crystal; space group; method; result
TaV2Sn; Ama2, No. 40; r2SCAN meta-GGA; site moments (Ta) -0.09 μB
Bi3MnSe6; P2_1/m, No. 11; r²SCAN+rVV10; site moments (Mn) 3.91 μB
GaCrNbO6; P4_2nm, No. 102; r²SCAN+U; site moments (Cr) 1.76 μB
LiUTiSe4; Imma, No. 74; r2SCAN meta-GGA; "site moments (U) 2.11 μB; site moments (Ti) 0.79 μB"
VCr5Mn6; Cmmm, No. 65; r2SCAN meta-GGA; site moments (V) -2.02 μB
EuNi5; P6/mmm, No. 191; r2SCAN meta-GGA; site moments (Eu) 6.60 μB
Y2MnCoSi2; P-4m2, No. 115; r2SCAN meta-GGA; "site moments (Y) 0.03 μB; site moments (Mn) 3.29 μB; site moments (Co) -1.09 μB; site moments (Si) -0.05 μB"
CsAmPS4; P2_1/m, No. 11; r²SCAN+rVV10; site moments (Am) 6.49 μB
HgTi2Br6; C2/m; r²SCAN+U+rVV10; site moments (Ti) 0.89 μB
HfNi2B4; Immm, No. 71; r2SCAN meta-GGA; site moments (Ni) 0.15 μB
BiNpPuO2; Cmcm, No. 63; r2SCAN meta-GGA; "site moments (Bi) -0.12 μB; site moments (Np) 3.21 μB; site moments (Pu) 4.29 μB; site moments (O) -0.05 μB"
KPuVBr6; P-31c, No. 163; r²SCAN+U+rVV10; "site moments (Pu) 4.82 μB; site moments (V) 2.59 μB"
NaYbFeO3; C2/m, No. 12; r²SCAN+U; site moments (Fe) 3.47 μB
PaSe2BrCl; P-1, No. 2; r²SCAN+rVV10; site moments (Pa) 0.90 μB
TaCoNi14; Amm2, No. 38; r2SCAN meta-GGA; "site moments (Ta) -0.17 μB; site moments (Co) 1.55 μB"
Ba2UBe2As4; C2/m, No. 12; r2SCAN meta-GGA; site moments (U) 2.02 μB